Calculated properties

| crystal | system | theory | remark | ⁶⁷Zn NMR quadrupolar coupling parameter C_Q [MHz] |
|---|---|---|---|---|
| low-density amorphous InGaZnO4 (5.53 g/cm³) | Zn atom (bonded to 4 O; 3.47 Å from the defect) at an O vacancy holding two H (charge 0; as two H on metals; the missing O was bonded to 1 In and 2 Ga; nearest metals Ga at 1.6 Å, In at 2.2 Å, Ga at 2.5 Å, Zn at 2.9 Å and Ga at 3.6 Å) | HSE06 on r²SCAN geometries | such values missed their lab check; a learned potential made the glass | -14.1 |